DFT results

unsupported ultrathin film of rutile-phase SnO2 (P42/mnm) consisting of 6 cation planes parallel to (110), 2×1, bare, 2 Al for Sn and 1 O vacancy per cell (43 Å²), dopants in the cation layer just beneath the outermost one by one-shot HSE06 on r2SCAN+rVV10 orbitals and geometries (remark: not checked against measurements) => solution energy (taking up corundum and giving off rutile SnO2) 1.163 eV per Al
a free-standing (110) film of 6 cation layers cut from rutile (P42/mnm) TiO2, 2×1 cell, bare, doped with 1 Al for Ti and 1 F for O per 38 Å² cell, dopants in the second cation layer by r2SCAN on r2SCAN+rVV10 geometries (remark: not checked against measurements) => solution energy (taking up corundum and HF and giving off rutile TiO2 and H2O) -0.676 eV per Al, dopant-induced shift in the vacuum-level step ΔE_vac (dopant side minus far side) -0.09 eV
free-standing (-111) slab of monoclinic (P21/c) ZrO2 with 6 cation layers, 2×1, bare, 2 Al for Zr and 1 O vacancy per cell (89 Å²), dopants in the cation layer just beneath the outermost one by PBEsol on r2SCAN+rVV10 geometries (remark: not checked against measurements) => solution energy relative to corundum and monoclinic ZrO2 1.315 eV per Al, dopant-induced shift in the vacuum-level step ΔE_vac (dopant side minus far side) -0.20 eV
substrate-free HfO2 film 6 cation layers thick, cut parallel to the (101) plane of the tetragonal P42/nmc crystal, indexed on a 3.6 × 3.6 × 5.2 Å cell, with 2 H2O taken up on each face, doped with 1 Al for Hf and 1 interstitial H per 45 Å² cell, dopants in the middle layers by PBEsol on r2SCAN+rVV10 geometries (remark: not checked against measurements; the doped film is only metastable) => energy to incorporate Al from α-Al₂O₃ and H2O while expelling monoclinic HfO2 0.825 eV per Al